Simulation summary

Calculations on MgZnSn2O6 in R3, No. 146 (-2% biaxial strain in the (0001) plane) with rigid-ion Morse (force field) yield a V/N of 11 A^3/atom.

Calculations on Re3N in P-6m2 (+3% biaxial strain in the (11-20) plane) with PET-OMAD-S (machine-learned potential) yield a V/N of 13 A^3/atom.

With DFT-PBE, we obtain for AuAgCo2In2 in P-6m2, No. 187 (remark: not the ground state) a V/N of 17 A^3/atom.

With DFT-PBEsol, we obtain for Rb2NbCl6 in Fm-3m, No. 225 a V/N of 27 A^3/atom.

Calculations on DyMnC4 in Pbam, No. 55 with DFT-PBE yield a V/N of 9 A^3/atom.

With DFT-r2SCAN, we obtain for Cd3SSeTe in P3m1, No. 156 a V/N of 30 A^3/atom.

With PBE+D3, we obtain for wurtzite gallium antimonide a V/N of 30 A^3/atom.

With SevenNet-l3i5 (machine-learned potential), we obtain for LiNi in Pm-3m, No. 221 a V/N of 11 A^3/atom.

Calculations on Mg2PBr in R3m, No. 160 (-1% biaxial strain in the (11-20) plane) with SevenNet-0 (machine-learned potential) yield a V/N of 27 A^3/atom.

With rigid-ion Morse (force field), we obtain for BaCaSn2O6 in Fm-3m, No. 225 a V/N of 14 A^3/atom.

With DFT-PBE, we obtain for InSn in Pm-3m, No. 221 a V/N of 28 A^3/atom.

With DFT-PBEsol, we obtain for InCuO in Cmme, No. 67 a V/N of 17 A^3/atom.